Simulation summary

At the LAK on r2SCAN geometries level, an O atom (bonded to 1 In, 1 Ga and 2 Zn; 3.20 Å from the defect) at interstitial H (charge -1; as H on metal; nearest metals Ga at 1.6 Å, In at 2.9 Å, Zn at 2.9 Å, In at 3.1 Å and Zn at 3.1 Å) in InGaZnO$_{4}$ (amorphous, low density, 4.75 g/cm³) (remark: such values missed their lab check; a learned potential made the glass; the structure isn't a minimum in HSE06; usually not the lowest form at this charge; includes a lasting rearrangement of the glass) shows an oxygen-17 quadrupolar coupling C_Q of -2.65 MHz.